Calculated properties

When Sr5Ga6O14 (space group P21/c) is calculated with r²SCAN, the G-modulus is 37 GPa and the Young's modulus is 100 GPa.
When SnPb3Zr5 (space group P63/mcm) is calculated with r²SCAN, the G-modulus is 63 GPa and the Young's modulus is 156 GPa.
When Al6Cd4O13 (space group I-43m) is calculated with r2SCAN+rVV10, the G-modulus is 35 GPa and the Young's modulus is 95 GPa.
We ran r2SCAN+U on CrScSbO6 (space group Cc) and found that its G-modulus is 90 GPa and its Young's modulus is 232 GPa.
When tetragonal praseodymium vanadate (space group I41/amd) is calculated with r2SCAN+rVV10, the G-modulus is 39 GPa and the Young's modulus is 108 GPa.
We ran r²SCAN on ZnCu2SiTe2Se2 (space group C2) and found that its G-modulus is 29 GPa and its Young's modulus is 76 GPa.
When actinium(III) oxide (space group P-3m1) is calculated with r²SCAN, the G-modulus is 40 GPa and the Young's modulus is 107 GPa.
We ran r2SCAN+rVV10 on Zn2SiTe4 (space group I-4) and found that its G-modulus is 24 GPa and its Young's modulus is 60 GPa.
We ran r²SCAN on Cr2SiO4 (space group Fddd) and found that its G-modulus is 69 GPa and its Young's modulus is 173 GPa.
We ran r²SCAN on Ba5Mo2N7 (space group P-1) and found that its G-modulus is 27 GPa and its Young's modulus is 71 GPa.
We ran r²SCAN on Zn2TeSe (space group R3m) and found that its G-modulus is 27 GPa and its Young's modulus is 70 GPa.
We ran GGA-PBEsol on BaCo2Ge2 (space group I4/mmm) and found that its G-modulus is 43 GPa and its Young's modulus is 108 GPa.